Calculated properties

compound; functional; high-frequency dielectric constant ε∞; lowest optical phonon frequency at Γ [cm^-1]; highest phonon frequency at Γ with the non-analytical term correction [cm^-1]; largest eigenvalue of the static dielectric tensor; experimental value
ordered chalcopyrite ZnSnP2; r²SCAN; 10.54; 86; 359; 12.97; electronic permittivity = 8.08 (chalcopyrite, 300 K)